Calculated properties

When a film of I4/mmm In(110) on Fm-3m CaO(100) is calculated with r2SCAN+rVV10 (remark: this method failed a lab check: work of separation), the separation work is 0.644 J/m^2.

When a film of P42/mnm MgF2(110) on Pnnm PtO2(110) is calculated with r2SCAN+rVV10, the separation work is 2.09 J/m^2, the shortest film–substrate distance is 2.00 Å and the dipole potential step across the interface is -0.696 eV.

We ran r2SCAN+rVV10 on a film of P63/mmc WS2(0001) on P21 Te2O5(001) and found that its separation work is 0.238 J/m^2, its shortest film–substrate distance is 3.06 Å and its dipole potential step across the interface is -0.262 eV.

When F-43m ZnS(110) on I4mm BaSrTi2O6(110) [perovskite (100)], fit 2 is calculated with r2SCAN+rVV10, the separation work is 0.593 J/m^2, the shortest film–substrate distance is 2.04 Å and the dipole potential step across the interface is 1.18 eV.

When a film of Pbcn FeAl3Si2(001) on Fm-3m KCl(100) is calculated with r2SCAN+rVV10 (remark: this method failed a lab check: work of separation), the separation work is 0.477 J/m^2.

We ran r2SCAN+rVV10 on Fm-3m Al(100) on Fm-3m CeO2(111) (remark: this method failed a lab check: work of separation) and found that its separation work is 1.58 J/m^2.

We ran r2SCAN+rVV10 on a film of Cmcm YSi(001) on P42/mnm GeO2(101), coincidence cell 2 (remark: this method failed a lab check: work of separation) and found that its separation work is 2.25 J/m^2.

We ran r2SCAN+rVV10 on a film of P63/mmc Ta2GaC(0001) on P63mc AlN(11-20), coincidence cell 3 (remark: this method failed a lab check: work of separation) and found that its separation work is 2.76 J/m^2.

We ran r2SCAN+rVV10 on Fd-3m Ge(100) on Fm-3m Ba2MgWO6(100) and found that its separation work is 1.33 J/m^2, its shortest film–substrate distance is 1.85 Å and its dipole potential step across the interface is 3.02 eV.

When a film of P-3m1 MgCl2(0001) on Immm Rb2PtS2(011), coincidence cell 2 is calculated with r2SCAN+rVV10, the separation work is 0.204 J/m^2, the shortest film–substrate distance is 3.32 Å and the dipole potential step across the interface is 0.0665 eV.

When P4/mmm Ba2Nb5O9(001) on P63/mmc LiO(10-10) is calculated with r2SCAN+rVV10 (remark: this method failed a lab check: work of separation), the separation work is 1.97 J/m^2.

When R-3m CdCl2(0001) on P42/mnm MnF2(100) is calculated with r2SCAN+rVV10, the separation work is 0.216 J/m^2, the shortest film–substrate distance is 2.95 Å and the dipole potential step across the interface is -0.277 eV.

When a film of Pna21 ZnGeN2(100) on Pna21 ZnSiN2(100) is calculated with r2SCAN+rVV10, the separation work is 4.62 J/m^2, the shortest film–substrate distance is 1.75 Å and the dipole potential step across the interface is 0.0814 eV.

We ran r2SCAN+rVV10 on I4mm BaSrTi2O6(100) [perovskite (110)] on F-43m SiGe(110) and found that its separation work is 1.44 J/m^2, its shortest film–substrate distance is 1.68 Å and its dipole potential step across the interface is -1.29 eV.

We ran r2SCAN+rVV10 on a film of Fm-3m SrF2(111) on Pnma SrGd2O4(100), coincidence cell 3 and found that its separation work is 0.450 J/m^2, its shortest film–substrate distance is 2.34 Å and its dipole potential step across the interface is 0.610 eV.

When a film of Fm-3m Al(100) on Fm-3m VN(100) is calculated with r2SCAN+rVV10, the separation work is 1.96 J/m^2, the shortest film–substrate distance is 1.94 Å and the contact potential difference (CPD) is 0.706 eV.